## Bi at the Σ9 (114)[1-10] symmetric tilt grain boundary in bcc Mo, substituting for Mo 1.9 Å from the boundary plane, one solute atom per 0.84 nm²
r2SCAN meta-GGA results
remark: this method missed its lab check
segregation energy from a substitutional site in bulk Mo (negative if bound): -1.13 eV